| crystal | case | method | remark | result |
|---|---|---|---|---|
| splitting of Al(CH3)2Cl2* into Al(CH3)Cl2* + CH3* on the mixed aluminum/ruthenium-terminated RuAl(110) surface | - | harmonic transition-state theory on rev-vdW-DF2 | this method missed its lab check on barriers; further bonds break past the saddle | log10 of the backward rate constant in s⁻¹ (300 °C, per site at unit coverages) 7.6 |
| complex of one sulfur vacancy and 2 fluorine atoms near the interface of amorphous Al2O3 on single-layer MoS2 | 1.5 Å into the monolayer MoS2 from interface 1 | TASK | one site in one model; shallow levels aren't counted; includes a wider rearrangement of the stack; its depth differs with its charge | stable charge with the Fermi level at the VBM of monolayer MoS2 0.00 e; stable charge with the Fermi level at the CBM of monolayer MoS2 -1 e |